Simulation summary

According to PBE, RbSr2AsI2 in P-6m2 has a bulk modulus B of 21 GPa.
At the PET-OMAD-S (machine-learned potential) level, MoAs in I41md shows a bulk modulus B of 189 GPa.
According to MACE-MPA-0+D3(BJ) (machine-learned potential), ordered In0.5Ga0.5S in R3m has a bulk modulus B of 25 GPa.
At the PET-OMat-S+D3(BJ) (machine-learned potential) level, WMo3S8 in Cm shows a bulk modulus B of 58 GPa.
According to GFN1-xTB (tight binding), wurtzite Si0.5Ge0.5 in P6_3mc has a bulk modulus B of 76 GPa.
According to LDA, D022 TaAl3 in I4/mmm has a bulk modulus B of 146 GPa.
According to PET-OMAD-S (machine-learned potential), Al2B3N4P in Cm has a bulk modulus B of 219 GPa.
According to PET-OMAD-S (machine-learned potential), V6BC3 in Amm2 has a bulk modulus B of 292 GPa.